Simulation summary

formula  space group  system  functional  spin-up minus spin-down electron count in the atom's Voronoi cell [electrons]
4H-silicon carbide  -  Be–As complex (BeSi–AsSi), 4H polytype, charge 0, spin 1/2, on the hexagonal site of Si and the quasi-cubic site of Si, about C1 symmetry, nucleus: C with 3 Si at 1.86 Å, with the most spin  r²SCAN on HSE06 geometries  0.543
monoclinic HfO2  P21/c  La on Hf's site next to Ta on Hf's site, charge -1, spin 1/2, about C1 symmetry, nucleus: Hf with 7 O at 2.06 to 2.26 Å, 3.41 Å from the atom with the most spin  r²SCAN on HSE06 geometries  0.013